Relaxed structures from a DFT study of the aqueous cleavage of the Si-O bond of SiF-O at a corner of the prism Si6O9, on the edge between its two triangles, whose other corners bear H (a cluster model of SiO2) by H3PO4; 3 further explicit waters

They can include metastable forms and fragments. Learned potentials proposed many of the starting structures.

The reactants' complex (1 F, 14 H, 16 O, 1 P and 6 Si atoms, singlet), relaxed in B3LYP-D4 in a continuum of water:
38
pbc="F F F"
F -2.562 1.917 0.771
Si -1.207 1.94 -0.05
O -0.578 3.44 -0.036
Si 1.002 3.925 -0.012
O 1.491 4.101 -1.561
Si 1.581 3.253 -2.954
O 2.505 1.916 -2.7
Si 2.127 0.411 -2.173
O 2.216 0.37 -0.548
Si 1.525 1.067 0.758
O 1.832 2.686 0.674
O -0.113 0.963 0.633
O 0.533 0.177 -2.585
Si -0.671 1.262 -2.939
O 0.085 2.665 -3.312
O -1.536 1.481 -1.566
O -0.428 -2.293 -1.68
P -0.629 -2.406 -0.12
O -1.879 -1.506 0.186
O -1.059 -3.91 -0.01
O 0.564 -2.058 0.697
O 0.019 -2.375 3.327
O -2.169 -0.875 2.678
O -1.127 -4.72 2.453
H 1.17 5.174 0.719
H 2.109 4.089 -4.024
H 2.981 -0.61 -2.763
H 2.029 0.484 1.992
H -1.536 0.783 -4.007
H -0.1 -1.423 -2.004
H -2.034 -4.798 2.788
H -1.113 -4.259 0.949
H 0.4 -2.212 2.427
H 0.735 -2.244 3.966
H -2.051 0.072 2.848
H -1.388 -1.317 3.091
H -1.991 -1.22 1.16
H -0.734 -3.949 2.93

The products' complex (1 F, 14 H, 16 O, 1 P and 6 Si atoms, singlet), relaxed in B3LYP-D4 in a continuum of water:
38
pbc="F F F"
F 1.353 -3.114 0.656
Si 1.043 -1.645 0.109
O -0.242 -1.722 -0.873
Si -0.453 -1.256 -2.44
O -1.234 0.171 -2.455
Si -1.007 1.786 -2.463
O 0.453 2.122 -3.134
Si 1.936 2.357 -2.456
O 2.726 0.929 -2.403
Si 2.495 -0.677 -2.324
O 1.064 -1.056 -3.038
O 2.314 -1.12 -0.743
O 1.644 2.881 -0.933
Si 0.25 3.183 -0.102
O -0.928 2.328 -0.909
O 0.367 2.751 1.441
O -0.797 0.753 2.679
P -0.289 -0.653 2.568
O -1.292 -1.739 2.264
O 0.547 -0.996 3.852
O 0.809 -0.675 1.379
O -2.886 1.254 0.979
O 1.715 -3.333 3.702
O -3.224 -1.22 0.79
H -1.206 -2.256 -3.186
H -2.093 2.424 -3.199
H 2.723 3.315 -3.226
H 3.613 -1.381 -2.938
H -0.036 4.619 -0.182
H -0.045 1.947 1.873
H -2.396 -1.506 1.392
H 0.981 -1.912 3.836
H -2.392 1.638 0.228
H -2.197 1.163 1.684
H 1.228 -4.036 4.161
H 1.693 -3.586 2.764
H -3.086 -1.57 -0.107
H -3.149 -0.169 0.754

The products' complex (1 F, 14 H, 16 O, 1 P and 6 Si atoms, singlet), relaxed in B3LYP-D4 in a continuum of water:
38
pbc="F F F"
F -1.731 -1.497 3.162
Si -1.008 -1.158 1.785
O -0.635 -2.536 1.026
Si 0.813 -3.255 0.685
O 1.048 -3.247 -0.923
Si 1.799 -2.432 -2.122
O 2.949 -1.461 -1.457
Si 2.902 0.115 -0.996
O 2.478 0.19 0.585
Si 1.938 -0.715 1.829
O 1.941 -2.3 1.404
O 0.354 -0.343 2.093
O 1.737 0.819 -1.907
Si 0.602 0.213 -2.933
O 0.732 -1.427 -2.855
O -0.836 0.729 -2.386
O -2.722 1.924 1.929
P -2.55 1.182 0.586
O -2.054 -0.299 0.905
O -3.789 1.104 -0.219
O -1.332 1.865 -0.133
O 0.948 2.91 1.192
O -3.276 -0.038 -2.701
O -0.705 2.515 3.302
H 0.848 -4.618 1.2
H 2.381 -3.38 -3.066
H 4.193 0.768 -1.184
H 2.737 -0.469 3.023
H 0.857 0.659 -4.304
H 0.01 2.694 2.635
H -1.088 1.451 -1.029
H -3.591 0.308 -1.832
H 1.685 2.289 1.082
H 0.239 2.554 0.618
H -3.408 -0.998 -2.659
H -1.752 0.353 -2.619
H -0.835 3.349 3.781
H -1.878 2.183 2.504

An intermediate (1 F, 14 H, 16 O, 1 P and 6 Si atoms, singlet), relaxed in B3LYP-D4 in a continuum of water:
38
pbc="F F F"
F -1.356 2.354 -1.676
Si -0.925 0.954 -0.959
O -2.369 0.209 -1.534
Si -3.576 -0.732 -1.042
O -3.366 -2.256 -1.629
Si -2.11 -3.293 -1.718
O -1.616 -3.655 -0.188
Si -0.513 -2.937 0.791
O -1.249 -1.803 1.703
Si -2.134 -0.437 1.499
O -3.46 -0.8 0.607
O -1.227 0.638 0.657
O 0.553 -2.174 -0.216
Si 0.417 -1.666 -1.792
O -0.827 -2.538 -2.417
O 0.085 -0.084 -1.781
O 2.458 3.515 -0.312
P 1.937 2.197 -0.924
O 0.56 1.882 -0.374
O 2.923 1.03 -0.716
O 1.937 2.532 -2.461
O 2.219 3.628 2.19
O 0.931 1.252 2.513
O 2.482 -0.537 1.156
H -4.904 -0.271 -1.442
H -2.496 -4.493 -2.451
H 0.164 -3.904 1.648
H -2.495 0.1 2.807
H 1.65 -1.919 -2.53
H 2.385 3.59 0.732
H 0.524 1.073 3.375
H 2.747 0.356 0.093
H 3.08 3.591 2.636
H 1.765 2.772 2.409
H 0.203 1.246 1.858
H 1.93 0.008 1.772
H 1.805 1.771 -3.055
H 1.869 -1.195 0.772

An intermediate (1 F, 14 H, 16 O, 1 P and 6 Si atoms, singlet), relaxed in B3LYP-D4 in a continuum of water:
38
pbc="F F F"
F 0.599 1.013 -2.605
Si 0.029 0.549 -1.098
O -0.84 -0.044 0.321
Si -1.64 0.593 1.585
O -0.826 0.146 2.945
Si 0.757 0.165 3.358
O 1.248 1.731 3.495
Si 1.908 2.743 2.374
O 0.707 3.561 1.629
Si -0.501 3.12 0.597
O -1.6 2.228 1.451
O 0.103 2.169 -0.546
O 2.662 1.775 1.285
Si 2.434 0.198 0.852
O 1.641 -0.478 2.135
O 1.588 0.058 -0.513
O -1.673 -3.167 -1.967
P -0.365 -2.536 -1.412
O 0.767 -3.442 -1.941
O -0.363 -2.586 0.153
O -0.221 -1.1 -1.862
O 2.832 -1.973 -2.077
O -1.764 0.929 -1.804
O -3.438 -1.232 -1.804
H -3.019 0.12 1.697
H 0.947 -0.56 4.61
H 2.835 3.683 2.998
H -1.133 4.341 0.096
H 3.731 -0.458 0.679
H -2.452 -2.522 -1.917
H 1.678 -2.938 -1.995
H -0.555 -1.656 0.488
H 3.606 -2.28 -1.577
H 2.505 -1.178 -1.595
H -2.384 0.152 -1.836
H -1.754 1.319 -2.695
H -3.958 -1.241 -0.982
H -4.093 -1.201 -2.522

An intermediate (1 F, 14 H, 16 O, 1 P and 6 Si atoms, singlet), relaxed in B3LYP-D4 in a continuum of water:
38
pbc="F F F"
F 0.663 0.873 -2.614
Si -0.025 0.438 -1.152
O -0.825 -0.1 0.303
Si -1.653 0.581 1.528
O -0.878 0.164 2.919
Si 0.692 0.168 3.365
O 1.222 1.722 3.46
Si 1.91 2.704 2.332
O 0.74 3.519 1.542
Si -0.442 3.049 0.492
O -1.582 2.211 1.344
O 0.204 2.026 -0.567
O 2.656 1.688 1.269
Si 2.467 0.1 0.935
O 1.581 -0.522 2.161
O 1.664 -0.101 -0.512
O -1.749 -3.156 -1.98
P -0.354 -2.662 -1.432
O 0.73 -3.543 -1.94
O -0.417 -2.697 0.152
O -0.211 -1.184 -1.835
O 2.764 -1.697 -2.066
O -1.723 0.883 -1.842
O -3.463 -1.099 -1.672
H -3.04 0.129 1.614
H 0.859 -0.534 4.632
H 2.855 3.633 2.941
H -1.034 4.25 -0.096
H 3.746 -0.587 0.785
H -2.472 -2.476 -1.868
H 2.159 -2.484 -2.08
H -0.608 -1.778 0.484
H 3.617 -2.018 -1.732
H 2.168 -0.773 -1.197
H -2.415 0.151 -1.821
H -1.724 1.268 -2.735
H -3.892 -1.088 -0.8
H -4.189 -1.06 -2.317

A reactant or product on its own (1 F, 8 H, 13 O, 1 P and 6 Si atoms, singlet), relaxed in B3LYP-D4 in a continuum of water:
29
pbc="F F F"
O 2.746 -1.574 3.231
P 1.497 -1.285 2.519
O 0.263 -2.06 3.089
O 1.167 0.255 2.526
O 1.513 -1.708 0.987
Si 2.152 -1.287 -0.441
F 3.405 -2.231 -0.689
O 2.631 0.259 -0.432
Si 1.981 1.564 -1.205
O 0.845 2.217 -0.234
Si -0.753 2.279 0.057
O -1.148 1.02 1.073
Si -2.44 -0.019 1.008
O -1.903 -1.43 1.648
O -2.816 -0.19 -0.578
Si -2.262 0.6 -1.907
O -1.577 1.981 -1.328
O -1.106 -0.301 -2.624
Si 0.497 -0.49 -2.809
O 1.246 0.947 -2.538
O 1.069 -1.492 -1.623
H -0.59 -1.876 2.605
H 0.326 0.531 2.091
H 3.008 2.541 -1.539
H -1.109 3.567 0.639
H -3.588 0.506 1.746
H -2.51 -2.187 1.705
H -3.339 0.885 -2.847
H 0.795 -1.024 -4.132
